DFT results

- GdCr2SbO6 in Pc: DFT-r2SCAN E_f -2.45 eV per atom
- Be5N6Si2 in C222, no. 21: DFT-HSE06 E_f -1.19 eV per atom
- C2MoV in P63/mmc, no. 194: DFT-r2SCAN E_f -0.29 eV per atom
- LiTiPtTl in F-43m: r²SCAN+rVV10 E_f -0.50 eV per atom
- NbRaSe4Ta in Pm, no. 6: DFT-HSE06 E_f -1.24 eV per atom
- IrRhS3 in Pca21, no. 29: r²SCAN+rVV10 E_f -0.58 eV per atom
- Tm2ZrO5 in Cmcm: r²SCAN0 E_f -3.95 eV per atom
- Al2PdRh in Fm-3m, no. 225: DFT-r2SCAN E_f -0.97 eV per atom